First-principles data

With RPBE//rev-vdW-DF2, we obtain for the reaction Ta(N(CH3)2)2* → Ta(N(CH3)2)* + N(CH3)2* on Al-terminated Al3Ta(110) precovered with 17.2 Al per nm² (periodic surface cell of 1.4 square nanometres) (remark: a lower path, on which other bonds change too, may exist; the clean surface was searched harder than the layer) a difference in gas-referenced transition-state energy between the covered and clean surfaces (covered − clean) of 0.06 eV.
With rev-vdW-DF2, we obtain for the elementary step AlI₃* → AlI₂* + I* on the Al/Sc-terminated Al₃Sc(111) surface precovered by 2.5 Me-amd nm⁻² (2.03 nm² cell, Me-amd: N,N'-dimethylacetamidinate) (remark: this method missed its lab check on clean surfaces' barriers; the clean surface's cell may differ in width) a difference in gas-referenced transition-state energy between the covered and clean surfaces (covered − clean) of 0.46 eV.
With rev-vdW-DF2, we obtain for the reaction Rh(acac)(cod)* → Rh(acac)* + cod* on Rh(111) precovered with 11.4 Al per nm² (1.57 nm² cell, acac: acetylacetonate, cod: 1,5-cyclooctadiene) (remark: this method missed its lab check on clean surfaces' barriers; the layer has a lower arrangement that the search missed; the barrier may be far too high, as the path may not begin at the reactant's lowest pose; the saddle has no imaginary mode on a rigid slab; the surface itself rearranges; the search may have missed a lower arrangement of the layer; the clean surface's value is doubtful; it binds differently on the clean surface) a difference in gas-referenced transition-state energy between the covered and clean surfaces (covered − clean) of -1.80 eV.
With r2SCAN+rVV10//rev-vdW-DF2, we obtain for the elementary step SiH₂I₂* → SiH₂I* + I* on the Ir-precovered (19.1 per nm²) Si-terminated IrSi(011) surface, axes b < a < c (periodic surface cell of 1.57 square nanometres) (remark: the same calculation in rev-vdW-DF2 missed its lab check on clean surfaces' barriers; the surface itself rearranges; the saddle is mainly another motion than the bond's breaking; the clean surface's value is doubtful) a difference in gas-referenced transition-state energy between the covered and clean surfaces (covered − clean) of -0.84 eV.
With optB88-vdW//rev-vdW-DF2, we obtain for the reaction AlH(CH3)2* → AlH(CH3)* + CH3* on Al-terminated γ-TiAl(110) precovered with 8.8 Cl per nm² (1.37 nm² cell) (remark: the same calculation in rev-vdW-DF2 missed its lab check on clean surfaces' barriers; the layer has a lower arrangement that the search missed; the surface itself rearranges; counts from the reactant's rearranged layer; the top may be too high, as its layer is in a higher form than the reactant's; the search may have missed a lower arrangement of the layer; may include a further rebuilding of the surface; the layer is metastable; it binds differently on the clean surface; the clean surface's value is doubtful) a difference in gas-referenced transition-state energy between the covered and clean surfaces (covered − clean) of 0.41 eV.
Calculations on the reaction H2* + Cl* → HCl* + H* on Si-terminated CoSi2(111) precovered with 9.9 Cl per nm² (1.12 nm² cell) with RPBE//rev-vdW-DF2 (remark: the layer has a lower arrangement that the search missed; the barrier may be too high, as the path starts above the reactants' lowest state; may include a further rebuilding of the surface; it binds differently on the clean surface) yield a difference in gas-referenced transition-state energy between the covered and clean surfaces (covered − clean) of 2.30 eV.
Calculations on the reaction MoHCp(CO)3* → MoH(cyclo[CCHCHCHCH])(CO)3* + H* on Mo(110) precovered with 1.7 (Cp) per nm² (periodic surface cell of 1.75 square nanometres) with RPBE//rev-vdW-DF2 (remark: the barrier may be too high, as the path starts above the reactants' lowest state; the clean surface's value is doubtful; it binds differently on the clean surface) yield a difference in gas-referenced transition-state energy between the covered and clean surfaces (covered − clean) of 0.12 eV.
With RPBE//rev-vdW-DF2, we obtain for the reaction Ni(CH2CHCH2)(Cp)* → Ni(CH2CHCH)(Cp)* + H* on Ni-terminated δ-Ni2Si(100) (axes b < a < c) precovered with 4.8 I per nm² (periodic surface cell of 1.05 square nanometres) (remark: the barrier may be too high, as the path starts above the reactants' lowest state; the layer rearranges into a higher form than its reference, and a lower one may exist; it binds differently on the clean surface) a difference in gas-referenced transition-state energy between the covered and clean surfaces (covered − clean) of 3.37 eV.